formula; case; method; remark; ΔE‡ relative to the adsorbed state [eV]; transition state energy with respect to the separated reactants [eV]; reverse reaction barrier [eV]; overall activation energy, taken as the largest climb from any state to a later one [eV]
amorphous SiO2 with 1.4 free OH per nm²; ligand transfer O* + BBr3 → O-BBr2* + Br*, which hands Br to a top Si atom (originally bonded to 4 O), 1.45 nm^2 surface supercell; RPBE//r2SCAN+rVV10; "not checked against measurements; one patch of a glass that a learned potential made; the site is in a strained three-membered ring; the surface is metastable, as it has a lower form"; 0.51; 0.72; 1.33; 0.72